Simulation summary

| formula | space group | case | theory | result |
|---|---|---|---|---|
| Bi3Sb5 | R3m | neutral Sb-on-Bi antisite defect, 32-atom cell, Bi-rich | WC | defect formation energy 0.01 eV |
| CdZnTe2 | P3m1 | (11-20) surface, 4.5 Å film | PBE | calculated smallest direct gap 2.379 eV |